DFT results

## clean (110) surface of NiAl, N atom (bonded to 2 C and Hf, and to Al of the surface; one of 2 alike) of intact adsorbed Hf(NMe2)4, coverage 1.08 per nm²
PBEsol ΔSCF on r2SCAN+rVV10 geometries results
remark: not checked against measurements
binding-energy shift ΔE_B of the N 1s level from that of N bound to 2 C and Hf in gaseous Hf[N(CH3)2]4 after addition of the adsorbate-free surface's work function φ: 0.02 eV

## clean W(110) surface, N atom (bonded to 4 W of the surface) of adsorbed atomic N, coverage 0.88 per nm²
RPBE ΔSCF on r2SCAN+rVV10 geometries results
remark: not checked against measurements
N 1s binding energy shift relative to N bonded to 3 H in gas-phase NH3, with the work function of the adsorbate-free surface added: -4.06 eV

## Ir(111), with a quarter layer of O in fcc hollows (2×2), N atom (bonded to 3 C, and to Ir of the surface) of intact adsorbed NMe3, coverage 0.98 per nm²
r2SCAN ΔSCF on r2SCAN+rVV10 geometries results
remark: not checked against measurements
core-level N 1s binding-energy shift (relative to N bonded to 3 C in gaseous NMe3, after adding the adsorbate-free surface's work function): 0.70 eV
initial-state part of the N 1s shift (relative to N bonded to 3 C in gaseous NMe3, after adding the adsorbate-free surface's work function): 3.63 eV
final-state (screening) part of the N 1s shift (relative to N bonded to 3 C in gaseous NMe3, after adding the adsorbate-free surface's work function): -2.93 eV

## a-SiO2 functionalized with OH at 4.1 groups/nm², N atom (in C12H34N4Zr; bonded to 2 C and Zr; one of 2 alike) of reacted Zr(NEtMe)4 (turned into C12H34N4Zr (with H2 from the slab, on O)), coverage 0.69 per nm²
r2SCAN ΔSCF on r2SCAN+rVV10 geometries results
remark: not checked against measurements; one small patch, and a learned potential made the glass; the surface is metastable, as it has a lower form; other products may be lower
ΔE_B(N 1s) relative to N bound to 2 C and Zr in TEMAZr vapor: 1.16 eV
initial-state part of the N 1s shift (relative to N bonded to 2 C and Zr in gaseous Zr(NEtMe)4): 1.72 eV
final-state (screening) part of the N 1s shift (relative to N bonded to 2 C and Zr in gaseous Zr(NEtMe)4): -0.56 eV

## bare AlN(10-10), N atom (in C2H6N; bonded to 2 C, and to Al of the surface) of reacted SiH(NMe2)3 (split into C4H13N2Si (on Al and N) and C2H6N (on Al)), coverage 1.08 per nm²
r2SCAN ΔSCF on r2SCAN+rVV10 geometries results
remark: not checked against measurements; other products may be lower
ΔE_B(N 1s) relative to gas-phase 3DMAS (N bound to 2 C and Si): -1.24 eV
initial-state shift ΔE_init(N 1s) relative to N bonded to 2 C and Si in a free SiH(NMe2)3 molecule: 0.10 eV
final-state (screening) part of the N 1s shift (relative to N bonded to 2 C and Si in gaseous SiH(NMe2)3): -1.34 eV

## (0001) surface of β-Si3N4 with NH2 and NH coverages of 6.0 and 6.0 nm⁻², N atom (in Cl2H2NZr; bonded to 2 H and Zr) of the adsorbed product of the step N-ZrCl3* + NH3 → N-ZrCl2(NH2)* + HCl (earlier: ZrCl4 binds at N-H and loses Cl as HCl), coverage 0.67 per nm²
HSE06 ΔSCF on r2SCAN+rVV10 geometries results
remark: not checked against measurements; the product may have lower forms
N 1s chemical shift referenced to the nitrogen atom bonded to 3 H in the free NH3 molecule: -4.64 eV

## Ru(0001), with a quarter layer of O in hcp hollows (2×2), N atom (bonded to H and 2 C, and to Ru of the surface) of intact adsorbed HNMe2, coverage 0.99 per nm²
r2SCAN ΔSCF on r2SCAN+rVV10 geometries results
remark: not checked against measurements
core-level N 1s binding-energy shift (relative to N bonded to H and 2 C in gaseous HNMe2, after adding the adsorbate-free surface's work function): 0.10 eV
initial-state part of the N 1s shift (relative to N bonded to H and 2 C in gaseous HNMe2, after adding the adsorbate-free surface's work function): 3.04 eV
final-state (screening) part of the N 1s shift (relative to N bonded to H and 2 C in gaseous HNMe2, after adding the adsorbate-free surface's work function): -2.94 eV

## a-InGaZnO4 functionalized with OH at 6.9 groups/nm², N atom (bonded to 2 C and Zr, and to Ga of the surface; N-C 1.47 Å, N-Zr 2.35 Å, N-surface Ga 2.16 Å) of intact adsorbed ZrCp(NMe2)3, coverage 0.86 per nm²
PBEsol ΔSCF on r2SCAN+rVV10 geometries results
remark: not checked against measurements; one small patch, and a learned potential made the glass; the surface is metastable, as it has a lower form; at best metastable, as a reacted form is lower
N 1s core-level shift relative to N bonded to 2 C and Zr in gas-phase ZrCp(NMe2)3: 0.11 eV

## Si2N2O (Cmc21), vacancy of N, charge +1, atom: N with 3 Si at 1.70 to 1.75 Å, 2.7 Å from the defect
HSE06 ΔSCF on r2SCAN geometries results
remark: such values missed their lab check
N 1s core-level shift relative to the perfect crystal: 0.87 eV

## clean Mo(110) surface, N atom (in C6H16NSi; bonded to 2 C and Si) of reacted SiH3(NiPr2) (split into C6H16NSi (on Mo) and H (on Mo)), coverage 0.89 per nm²
RPBE ΔSCF on r2SCAN+rVV10 geometries results
remark: not checked against measurements; other products may be lower
N 1s XPS chemical shift vs. N bonded to 2 C and Si in the free SiH3(NiPr2) molecule, corrected by adding the work function of the surface without the adsorbate: -1.14 eV

## monoclinic hafnium oxide, pair made of a substitutional Sn impurity at the Hf site and a N interstitial defect, charge +3, atom: N with 3 O at 1.39 to 1.43 Å, 1 Sn at 2.29 Å and 2 Hf at 2.81 to 2.85 Å, part of the defect
HSE06 ΔSCF on r2SCAN geometries results
remark: such values missed their lab check
N 1s XPS chemical shift vs. N on the O site (q = -1): 9.97 eV

## clean (110) surface of RuAl, N atom (bonded to H and 2 C, and to Ru of the surface) of intact adsorbed HNEtMe, coverage 1.00 per nm²
PBEsol ΔSCF on r2SCAN+rVV10 geometries results
remark: not checked against measurements
core-level N 1s binding-energy shift (relative to N bonded to H and 2 C in gaseous HNEtMe, after adding the adsorbate-free surface's work function): 0.18 eV

## monoclinic HZO (Pc), pair made of a substitutional Ga impurity at the Hf site and a substitutional N impurity at the O site, polar orthorhombic phase, Hf and Zr in alternate (001) planes, charge -2, on the O site with 2 Hf at 2.12 to 2.24 Å and 2 Zr at 2.15 to 2.26 Å, atom: N with 1 Ga at 1.95 Å, 2 Zr at 2.14 to 2.22 Å and 1 Hf at 2.19 Å, part of the defect
r2SCAN ΔSCF results
remark: such values missed their lab check
N 1s XPS chemical shift vs. N on the O site (q = -1): 0.04 eV
initial-state N 1s binding-energy shift with respect to the N_O defect with charge -1: 0.15 eV
core-hole screening contribution to the N 1s binding-energy shift with respect to substitutional N_O with charge -1: -0.11 eV

## TiN(111) covered by 2/3 ML O + 1/3 ML OH, both on the N sites that continue the bulk lattice, N atom (in C6H19N2Si, which has no bond to the surface; bonded to H, 2 C and Si; donating an H bond to O) of reacted SiMe2(NMe2)2 (turned into C6H19N2Si (with H from the slab, with no bond to the surface)), coverage 1.08 per nm²
PBEsol ΔSCF on r2SCAN+rVV10 geometries results
remark: not checked against measurements; an idealized termination; other products may be lower; the hole is probably overscreened in this small cell; a charge-transfer final state, so the main line may lie higher
E_B(N 1s) + Φ(adsorbate-free surface) − E_B(N 1s, N bonded to 2 C and Si in SiMe2(NMe2)2 gas): 1.75 eV

## clean (001)-oriented C54 TiSi2 surface, N atom (bonded to 2 C, and to Si and Ti of the surface) of intact adsorbed pyridine, coverage 0.64 per nm²
r2SCAN ΔSCF on r2SCAN+rVV10 geometries results
remark: not checked against measurements; the thin slab distorts; the surface is metastable, as it has a lower form
core-level N 1s binding-energy shift (relative to N bonded to 2 C in gaseous pyridine, after adding the adsorbate-free surface's work function): -2.00 eV
initial-state part of the N 1s shift (relative to N bonded to 2 C in gaseous pyridine, after adding the adsorbate-free surface's work function): 1.16 eV
final-state (screening) part of the N 1s shift (relative to N bonded to 2 C in gaseous pyridine, after adding the adsorbate-free surface's work function): -3.16 eV

## wurtzite GaN (P63mc), interstitial Cu, charge +1, atom: N with 4 Ga at 1.94 to 2.05 Å and 1 Cu at 2.00 Å, 2.0 Å from the defect
r2SCAN ΔSCF results
remark: such values missed their lab check
N 1s core-level shift relative to the perfect crystal: 0.56 eV
N 1s initial-state CLS vs. defect-free bulk: 0.79 eV
ΔE_B(N 1s) due to final-state effects (vs. the pristine host): -0.23 eV

## Si3N4 on the polar faces of GaN, N atom (bonded to 3 Si at 1.81 to 1.83 Å; 4.4 Å from the defect's centre; 2.0 Å into the amorphous Si3N4 from the interface at the N face (000-1) of GaN) at an N vacancy (charge +1; 5.5 Å into the amorphous Si3N4 from the interface at the Ga face (0001) of GaN) in a stack
r2SCAN ΔSCF on HSE06 geometries results
remark: atoms' shifts narrowly missed their lab check; one small model of the interface
XPS binding-energy shift of N 1s from the same atom's defect-free value: 2.14 eV

## clean (0001)-oriented α-Al2O3 surface, N atom (in C2H6N; bonded to 2 C, and to Al of the surface) of the adsorbed product of the step SiMe2(NMe2)2 → SiMe2(NMe2)* + NMe2*, coverage 0.73 per nm²
HSE06 ΔSCF on r2SCAN+rVV10 geometries results
remark: not checked against measurements; the product may have lower forms
ΔBE(N 1s) relative to N bonded to 2 C and 1 Si in Me2Si(NMe2)2(g): -2.03 eV

## clean NiSi(010) surface (indexed in Pnma with b as the shortest axis), N atom (in NH2; bonded to 2 H, and to Si of the surface; donating an H bond to N; one of 2 alike) of reacted N2H4 (split into 2 × NH2 (on Si)), coverage 0.89 per nm²
r2SCAN ΔSCF on r2SCAN+rVV10 geometries results
remark: not checked against measurements; the thin slab distorts; the surface is metastable, as it has a lower form; other products may be lower
ΔBE(N 1s) vs. N bonded to 2 H and N in N2H4(g) after adding Φ of the adsorbate-free surface: -3.54 eV
initial-state component of the N 1s binding-energy shift with respect to N bonded to 2 H and another N in the free N2H4 molecule (vacuum-referenced by adding the adsorbate-free surface's work function): 0.00 eV
N 1s binding-energy shift due to final-state screening (relative to N with bonds to 2 H and N in N2H4 vapour, after adding the adsorbate-free surface's work function): -3.54 eV

## silicon, pair made of a substitutional Bi atom and a N interstitial defect, charge +2, atom: N with 3 Si at 1.71 to 1.78 Å, part of the defect
HSE06 ΔSCF on r2SCAN geometries results
remark: such values missed their lab check; one k-point can split like atoms by about 0.3 eV
N 1s XPS chemical shift vs. N on the Si site (q = -1): 0.98 eV

## TiN(001)/a-HfO2/a-SiO2/TiN(001) with 1.7 nm⁻² of excess O, N atom (bonded to 5 Ti at 2.03 to 2.13 Å; 3.5 Å from the defect's centre; in the electrode's outer plane against the amorphous HfO2) at Si on Hf's site (3.4 Å into the amorphous HfO2 from the electrode's outer plane) in a stack
PBEsol ΔSCF on r2SCAN geometries results
remark: atoms' shifts narrowly missed their lab check; one small model of the interface; includes a wider rearrangement of the stack
XPS binding-energy shift of N 1s from the same atom's defect-free value: -0.24 eV
initial-state N 1s binding energy shift relative to the same atom in the defect-free structure: -0.24 eV
final-state term of ΔE_B(N 1s) relative to the same atom in the defect-free model: 0.00 eV

## cubic boron nitride, substitutional S impurity at the N site, charge +1, atom: N with 4 B at 1.53 to 1.58 Å, 2.6 Å from the defect
r2SCAN ΔSCF results
remark: such values missed their lab check
N 1s core-level shift relative to the perfect crystal: 0.78 eV
N 1s initial-state CLS vs. defect-free bulk: 0.84 eV
ΔE_B(N 1s) due to final-state effects (vs. the pristine host): -0.06 eV

## pseudomorphic Al0.25Ga0.75N on GaN(0001), N atom (bonded to 1 H at 1.00 Å, 1 Al at 1.91 Å and 2 Ga at 1.97 Å; bonded to the added H; 3.9 Å into the Al0.25Ga0.75N from the interface at the N face (000-1) of GaN) at interstitial H (charge +1; 4.9 Å into the Al0.25Ga0.75N from the interface at the N face (000-1) of GaN) in a stack
HSE06 ΔSCF results
remark: atoms' shifts narrowly missed their lab check; one small model of the interface; the alloy is an ordered stand-in; includes this model's interface dipole
N 1s XPS peak shift towards higher binding energy from the mean peak position inside defect-free GaN: 1.24 eV

## clean Cu(111) surface, N atom (bonded to 2 C and Si, and to Cu of the surface) of intact adsorbed SiMe3(NMe2), coverage 1.14 per nm²
RPBE ΔSCF on r2SCAN+rVV10 geometries results
remark: not checked against measurements; the hole is probably overscreened in this small cell
N 1s binding energy plus the adsorbate-free surface's work function, minus the 1s binding energy of N bonded to 2 C and one Si in gas-phase Me3SiNMe2: -0.05 eV